Simulation summary

According to r²SCAN, Ba₂Pd₆SiSb (R-3m, #166) has an ε′(633 nm) of 4.1 and an imaginary permittivity ε″ at 633 nm of 14.